Formula; Case; Functional; Remark; Harmonic vibrational wavenumber ν̃ [1/cm]; Anharmonicity-corrected wavenumber (Morse model) [1/cm]; Harmonic frequency of the deuterated isotopologue (D replacing H) [1/cm]
clean Si(111)-2×2 with adatoms; band of the Si-H stretch of SiH bonded to four Si (one mode per cell) at the reacting site after the step SiH3CH3(g) → SiH2CH3* + H* (at an adatom and the nearest rest atom (bare Si and bare Si)), 1.5 nm² cell; r2SCAN+rVV10; the product may have lower forms; 2108; 2024; 1518